Simulation summary

Crystal & Symmetry & Case & Functional & Remark & Result \\
\hline
monoclinic HfO$_2$ & P2$_1$/c & substitutional P on the O site (P$_{O}$), 4e site, 3 Hf + 1 O neighbors, mean distance 2.19 Å & DD-RSH-CAM & this method missed its lab check & (+3/+1) transition level above the valence band 3.63 eV; (+3/+1) transition level below the conduction band 3.15 eV; (+1/−1) transition level above the valence band 4.21 eV; (+1/−1) transition level below the conduction band 2.57 eV \\
HfSiO$_4$ & I4$_1$/amd & substitutional C on the O site (C$_{O}$) & HSE & the host's gap may be too narrow & (+4/0) transition level above the valence band 2.80 eV; (+4/0) transition level below the conduction band 4.42 eV; acceptor ionization energy (0/−1) 3.58 eV; (0/−1) acceptor level below the conduction band 3.63 eV; (−1/−2) double acceptor level above the valence band 4.70 eV; (−1/−2) double acceptor level below the conduction band 2.51 eV \\